Calculated properties

Calculations on tetragonal Sr₂PbZrO₆ (P4/mmm, No. 123) (at 4.5 GPa) with HSE06@PBE yield a theoretical band-gap energy of 2.17 eV.
Calculations on Ge4STe3 (Pm) (+4.5% biaxial strain in the (010) plane) with rev-vdW-DF2 (remark: doubtful: the cells may differ in a second way, such as a distortion that only some of them made, so their differences needn't come from the stated change) yield a theoretical band-gap energy of 0.27 eV.
Calculations on trigonal tellurium with r2SCAN+D3(BJ) yield a theoretical band-gap energy of 0.30 eV. In the lab, it shows a band gap of 0.34 eV (crystalline Te).
With GGA-PBEsol, we obtain for SrCaCu2S4 (P4/mmm) a theoretical band-gap energy of 0.00 eV.
With r²SCAN, we obtain for trigonal CdZnO₂ (P3m1, No. 156) (-3% uniaxial strain along [0001]) a theoretical band-gap energy of 0.22 eV.
Calculations on trigonal Sr₃O₂Se (P3̄m1, No. 164) with HSE06@PBE yield a theoretical band-gap energy of 2.63 eV.
Calculations on trigonal Zn₂SSe (P3m1, No. 156) (P3m1 order with 12% unlike pairs) with HSE06@PBE yield a theoretical band-gap energy of 2.48 eV.
Calculations on CdZnGa4O8 (F-43m) with r²SCAN yield a theoretical band-gap energy of 2.59 eV.